Simulation summary

| Compound | Space group | System | Theory | Remark | Result |
|---|---|---|---|---|---|
| HCN on the Al/Sc-terminated (111) surface of Al3Sc | - | - | detailed balance with unit sticking on r2SCAN+rVV10//rev-vdW-DF2 | the same calculation in rev-vdW-DF2 missed its lab check on binding energies | log₁₀ of the desorption rate coefficient in s⁻¹ at 200 °C -3.4; log₁₀ of the desorption rate coefficient in s⁻¹ at 300 °C 0.1; log₁₀ of the desorption rate coefficient in s⁻¹ at 400 °C 2.6 |
| Ca-substituted perovskite BaTiO3 (4 Ca on Ba sites per 8 formula units) | - | one quasi-random cell, stress-free, space group Pmm2, pseudocubic axes a ≤ b ≤ c | r2SCAN+rVV10 | not checked against measurements; the perovskite cell's tilts and polarity may come from its cation order | mean interoctahedral B–X–B bond angle 164.4 degrees |
| amorphous mixed oxide of indium, gallium and zinc in the atomic proportions 3:1:2 | - | O atom (bonded to 3 In and 1 Ga; 3.32 Å from the defect) at interstitial H (charge +1; as a hydroxyl; nearest metals In at 2.6 Å, In at 2.6 Å, In at 2.7 Å, Ga at 2.8 Å and Ga at 2.9 Å) | r²SCAN | such values missed their lab check; a learned potential made the glass | nuclear quadrupole coupling constant C_Q of ¹⁷O 2.57 MHz; EFG asymmetry parameter η 0.65 |
| a 6-layer stack of InSe in AbbA BccB AbbA BccB AbbA BccB stacking | - | sites lettered from the bottom, anions in capitals | r2SCAN+rVV10 | not checked against measurements | valence band edge vs. the vacuum level above the top surface (at 0.07 of the way along Γ→K) -5.642 eV; layer-resolved VBM weight (layer 1, numbered bottom to top) 7 %; layer-resolved VBM weight (layer 2, numbered bottom to top) 17 %; layer-resolved VBM weight (layer 3, numbered bottom to top) 26 %; layer-resolved VBM weight (layer 4, numbered bottom to top) 26 %; layer-resolved VBM weight (layer 5, numbered bottom to top) 18 % |
| SiH3N(CH3)2(ads) → SiH2N(CH3)2(ads) + H(ads) on Ni-terminated δ-Ni2Si(100) (axes b < a < c) | - | - | harmonic transition-state theory on rev-vdW-DF2 | this method missed its lab check on barriers; it probably has a faster way to split | log10 kf(200 °C) in s⁻¹ 12.8; log10 kf(300 °C) in s⁻¹ 13.0; log10 kf(400 °C) in s⁻¹ 13.1; log₁₀(k_−1/s⁻¹), reverse step, per site with θ = 1 for each reacting adsorbate, T = 300 °C 7.8; log10 of the probability of reaction per surface impingement from the gas at 300 °C 0.0 |
| aqueous cleavage of the Si-H bond of Si(SiH3)(NH2)(OH)-H (a cluster model of silicon with nitrogen) by water | - | 3 further explicit waters, in pure water, associative path | r2SCAN-D4/SMD//B3LYP-D4 | this method missed its lab check | Gibbs free energy of association of the separated reactants into the reactant complex at 25 °C 10.9 kJ/mol; free energy of activation from the separated reactants to the first transition state at 25 °C (Si–O bond formation with 2 hydrogen transfers) 44.1 kJ/mol; ΔG(INT) vs. separated reactants (adduct, 25 °C) -11.0 kJ/mol; G_rel of TS2 (Si-H scission, 2 H transfers, T = 25 °C, isolated reactants as zero) 53.0 kJ/mol; G(product complex) − G(separated reactants) at 25 °C -98.5 kJ/mol |
| O dangling bond (backed by one Si) near the interface of SiO2 on Si0.75Ge0.25(001) strained to Si | - | 5.3 Å into the amorphous SiO2 from interface 1, total charge 0, reaction: O-H + H′2 → O-H′ + HH′ | RPBE | one path at one site in one model; the reactants have a lower arrangement; the same calculation in HSE06 missed its lab check | ETS − EIS 2.60 eV |
| Sc-doped rutile TiO2 with 2 Sc replacing Ti and 1 O vacancy per 8 formula units | - | lowest arrangement found, (110) film clamped to the lattice of SnO2, space group Cm | r2SCAN+rVV10 | not checked against measurements; for one orientation of the dopants | Sc effective coordination number 5.9; maximum scandium offset with respect to its site in the ideal structure 0.09 Å; maximum oxygen offset with respect to its site in the ideal structure 0.20 Å |
| hydroxylated m-HfO2(-111) with terminal and bridging OH coverages of 2.3 and 2.3 nm⁻² | - | surface Hf atom (bonded to 6 O, and to F of the adsorbate; 1.9 Å below the adsorbate-free surface's top heavy atom) beside intact adsorbed SF6, coverage 0.76 per nm² | HSE06 ΔSCF on r2SCAN+rVV10 geometries | its lab check passed, but had no case like this; less sure for a transition metal in a compound | XPS chemical shift of Hf 4f7/2 from the substrate component -0.08 eV |
| hexagonal AlB2 | P6/mmm | - | r²SCAN | not checked against measurements | resistivity–mean free path product for transport along a, constant-λ approximation 11.2 ×10⁻¹⁶ Ω m²; resistivity–mean free path product for transport along c, constant-λ approximation 6.73 ×10⁻¹⁶ Ω m²; ρλ averaged over directions at constant λ 9.16 ×10⁻¹⁶ Ω m² |
| α-Al2O3 | - | pair made of nitrogen replacing oxygen and the oxygen vacancy (N_O–V_O), in its lowest form at each charge | HSE06 | not checked against measurements | lowest principal elastic dipole moment at charge +1 and EF = Ev (positive sign: defect expands the lattice) 0.7 eV; elastic dipole P_mid (intermediate eigenvalue, positive for outward expansion of the crystal), charge +1, EF = VBM 6.7 eV; largest principal value of the elastic dipole tensor in charge state +1 with the Fermi level at the VBM (positive for lattice expansion) 15.2 eV |
| InGaZnO4 in the amorphous phase | - | O atom (neighbours Ga at 1.86 Å (which has 4 O), Zn at 1.99 Å (4 O), Zn at 2.03 Å (4 O), In at 2.34 Å (6 O); 2.31 Å from the defect) at interstitial H (charge 0; as H on metal; nearest metals Zn at 1.7 Å, In at 1.9 Å, Ga at 2.8 Å, Zn at 2.8 Å and In at 2.9 Å) | r²SCAN | a learned potential made the glass; the structure isn't a minimum in HSE06; this form is never the stable one in HSE06 | A_iso(¹⁷O) -33.7 MHz; smallest-magnitude principal value of the ¹⁷O hyperfine tensor -10.0 MHz; oxygen-17 principal hyperfine parameter A of intermediate magnitude -10.1 MHz; principal ¹⁷O HFCC (largest in magnitude) -81.0 MHz |
| gas-phase dissociative electron attachment e⁻ + MoCl5(NMe3) → MoCl4(NMe3) + Cl⁻ | - | - | PBE0-D3(BJ)//ωB97X-D3(BJ) | not checked against measurements | 0 K thermochemical threshold energy -1.94 eV |
| cubic Cu | Fm-3m | free-standing (111) slab, 1.86 nm thick,, 9 atomic layers | r²SCAN | - | N(EF) 0.294 states/(eV atom) |
| Hf0.5Zr0.5O2 (Pca2₁) | - | (011) film at -3% biaxial strain, one quasi-random Hf16Zr16O64 cell | r2SCAN+rVV10 | - | mean Z* of Hf 5.25 e; mean Z* of Zr 5.35 e; mean Z* of O -2.65 e |
| gas-phase oxidative addition of NH3 to Ru(dmbd)(CO)2 to give RuH(dmbd)(NH2)(CO)2 | - | dmbd: 2,3-dimethylbutadiene | transition-state theory with Eckart tunneling on PBE0-D3(BJ)//ωB97X-D3(BJ) | the same calculation in ωB97M-V missed its lab check on rates; may be far slower at low pressure | log10 of the high-pressure-limit rate constant (cm³ molecule⁻¹ s⁻¹) at 100 °C -25.1; log10 of the high-pressure-limit rate constant (cm³ molecule⁻¹ s⁻¹) at 200 °C -22.8; log10 of the high-pressure-limit rate constant (cm³ molecule⁻¹ s⁻¹) at 300 °C -21.2; log10 of the high-pressure-limit rate constant (cm³ molecule⁻¹ s⁻¹) at 400 °C -20.0 |
| ring cleavage of surface-bound cyclo[CCCH2CHCCCHCH2] to give the open-chain species CCHCH2CCCH2CHC* on Ir(211) | - | - | harmonic transition-state theory on RPBE//rev-vdW-DF2 | - | log10 kf(200 °C) in s⁻¹ 3.9; log10 kf(300 °C) in s⁻¹ 5.6; log10 kf(400 °C) in s⁻¹ 6.8; common logarithm of the rate constant of the back reaction in s⁻¹ at 300 °C 3.9 |
| free pair of neutral silver and rhenium atoms | - | lowest electronic state found, the interaction energy over the bare nuclei's repulsion | scalar-relativistic r2SCAN | not checked against measurements; lacks spin-orbit coupling, which matters here | screening function at an interatomic distance of 1.8 Å 0.000249; screening function at an interatomic distance of 2 Å 7.56e-05; screening function at an interatomic distance of 2.2 Å -1e-05; screening function at an interatomic distance of 2.4 Å -4.9e-05 |
| aqueous cleavage of the Si-N bond of Si(SiH3)2(NH2)-NHSiH3 (a cluster model of silicon-rich nitride) by acid hydrolysis with H3O⁺ | - | 3 further explicit waters, etchant at 1 mol/L, associative path | PBE0-D3(BJ)/SMD//B3LYP-D4 | this method missed its lab check | Gibbs free energy of association of the separated reactants into the reactant complex at 25 °C -11.1 kJ/mol; ΔG‡(TS1) vs. separated reactants (Si–O formation + H transfer, 25 °C) 9.3 kJ/mol; relative Gibbs energy of intermediate 1 (adduct, 25 °C, separated reactants = 0) 7.9 kJ/mol; Gibbs free energy change from the isolated reactants to the second transition state (involving 2 H transfers) at 25 °C 17.0 kJ/mol; ΔG of the second intermediate vs. separated reactants (adduct, 25 °C) -27.1 kJ/mol; G(product complex) − G(separated reactants) at 25 °C -27.2 kJ/mol |
| wurtzite-structure Ga0.75Sc0.25N with 2.08% of its cation sites occupied by Gd | - | stress-free, one quasi-random Ga35Sc12GdN48 cell | PBEsol | not checked against measurements | electromechanical coupling coefficient k_t² 7.5 % |
| β-Si3N4(0001) with 6.0 F and 6.0 NH per nm², after replacing 2.7 N per nm² by 3 F each | - | removal of one surface atom as SiF4(g), 1.50 nm² cell | rev-vdW-DF2//r2SCAN+rVV10 | not checked against measurements; a rebuilt layer, which a real surface needn't reach; an upper bound; this coverage is unstable against its neighbours, or a lower structure was missed | energy required for removal at the least strongly held site found, any ligands being taken from the surface 2.40 eV |
| CH2CCH2 adsorbed on Si-terminated MnP-type RhSi(011) (axes b < a < c) | - | - | RPBE//rev-vdW-DF2 | the same calculation in rev-vdW-DF2 missed its lab check | chemisorption or physisorption energy (negative if bound) -0.94 eV; ΔEf [CH4(g)/H2(g) reference] 3.91 eV |
| displacement of one H2O from [Pt(H2O)4]²⁺(aq) by SO4²⁻(aq) to form [Pt(SO4)(H2O)3](aq) | - | ligand, in any protonation state: sulfate | ωB97M-V/C-PCM//B3LYP-D4 with no outer waters | the same calculation in ωB97M-V/SMD missed its lab check | base-10 logarithm of the binding constant K at 25 °C 25.0 |
| free pair of neutral copper and technetium atoms | - | lowest electronic state found, relative to the separate atoms | scalar-relativistic Hartree-Fock | not checked against measurements | pair potential V(r) at r = 1.3 Å 34.56 eV; pair potential V(r) at r = 1.4 Å 23.77 eV; pair potential V(r) at r = 1.5 Å 15.94 eV; pair potential V(r) at r = 1.6 Å 10.77 eV; pair potential V(r) at r = 1.8 Å 5.002 eV; pair potential V(r) at r = 2 Å 2.230 eV |